- cubic double perovskite Sr2MgTeO6 (space group Fm-3m, cubic): r2SCAN bulk modulus K 136 GPa
- Ti6CO3N2 (space group C2/m, monoclinic): r2SCAN bulk modulus K 248 GPa